Computed values

[r²SCAN] Zr4SiC3 [P63/mmc]: second-highest principal plasma energy divided by the highest = 1, solar absorptivity of a planar surface = 48 %, luminous transmittance in daylight (200 nm film) = 0.00 %, quasi-static Q_LSPR (−ε1/ε2) at 555 nm = 0.00, reflectivity at 555 nm = 48 %, absolute reflectance anisotropy between polarizations at 555 nm = 7 points